First-principles data

[r2SCAN] TaWSi4 (001) in No. 129: surface energy σ = 2.3 J/m^2
[r2SCAN] YMnFe4 in F-43m, (331) surface: surface energy σ = 1.7 J/m^2
[r²SCAN+rVV10] NaBi3Se4 (221) in No. 221: surface energy σ = 0.2 J/m^2
[r²SCAN+rVV10] K6LiCu3Si2As6 in R32, (10-11) surface: surface energy σ = 0.5 J/m^2
[r2SCAN] Hf3Ta2Si3B in P63/mcm, (0001) surface: surface energy σ = 2.6 J/m^2
[r2SCAN] 24R-SiC (11-26) (remark: may be polar): surface energy σ = 3.4 J/m^2 [experiment: SiC (phase not stated): mean surface energy 2.8 J/m² (ceramic)]
[r²SCAN+rVV10] InSnGeAs (01-12) in No. 160: surface energy σ = 0.9 J/m^2
[r2SCAN] Cd4OS3 (230) in No. 31: surface energy σ = 0.5 J/m^2
[r²SCAN+rVV10] TlEu6Ag3Te14 (11-20) in No. 193: surface energy σ = 0.5 J/m^2
[r²SCAN+rVV10] WS2 in R3m, (11-20) surface: surface energy σ = 2.3 J/m^2
[r2SCAN] Sr3Ga3N5 (100) in No. 2: surface energy σ = 0.9 J/m^2
[r²SCAN+rVV10] ordered NaIn0.5Al0.5Ge2 (001) in No. 9 (remark: may be polar): surface energy σ = 0.8 J/m^2
[r²SCAN+rVV10] Ba8CuZnGa2N8 (11-2) in No. 12: surface energy σ = 0.7 J/m^2
[r²SCAN+rVV10] InSb3O6 in I-42m, (100) surface: surface energy σ = 0.9 J/m^2
[r²SCAN+rVV10] MgAs2 (110) in No. 98 (remark: may be polar): surface energy σ = 1.1 J/m^2
[r2SCAN] CaNi2O4 in P21/m, (201) surface: surface energy σ = 0.9 J/m^2
[PBEsol] TiNbN2 (10-10) in No. 194: surface energy σ = 2.2 J/m^2
[r2SCAN] K6O (001) in No. 139: surface energy σ = 0.1 J/m^2
[r²SCAN+rVV10] ordered K0.5Na0.5SbSe2 (10-1) in No. 1: surface energy σ = 0.2 J/m^2
[PBEsol] CrB (131) in No. 63, no spin: surface energy σ = 3.8 J/m^2
[r2SCAN] SrBrF3 (10-10) in No. 187: surface energy σ = 0.3 J/m^2
[r2SCAN] Ti4Ge3SiO16 in P-42m, (110) surface: surface energy σ = 1.1 J/m^2
[r2SCAN] LuMgAu2Sn2 in P-4m2, (103) surface: surface energy σ = 1.1 J/m^2
[r²SCAN+rVV10] CsKAs (111) in No. 127 (remark: perhaps lowered by a distortion): surface energy σ = 0.3 J/m^2
[r2SCAN] Ga4SiS4 (130) in No. 82: surface energy σ = 0.7 J/m^2
[PBEsol] ReBe3 (211) in No. 221: surface energy σ = 2.6 J/m^2
[r2SCAN] Os2TiAl (210) in No. 123: surface energy σ = 3.1 J/m^2
[r2SCAN] ordered MgHf0.5Zr1.5N3 (10-18) in No. 194: surface energy σ = 2.1 J/m^2
[r2SCAN] Gd2Mn2Ni5Cu3 (001) in No. 36: surface energy σ = 1.6 J/m^2
[r2SCAN] Hf5Si3B (21-30) in No. 193: surface energy σ = 2.1 J/m^2
[LDA] Pd3Se4 (011) in No. 12: surface energy σ = 0.7 J/m^2
[r2SCAN] W3Tc in Fm-3m, (111) surface: surface energy σ = 3.4 J/m^2